Calculated properties

## NiCu2, (010) film, with a thickness of about 11 Å
r2SCAN meta-GGA results
density of states N(E) averaged over approximately EF ± 0.2 eV: 0.695 states/eV per atom

## Os (P63/mmc), (0001) surface, 13.0 Å film
DFT (PBE) results
density of states N(E) averaged over approximately EF ± 0.2 eV: 0.710 states/eV per atom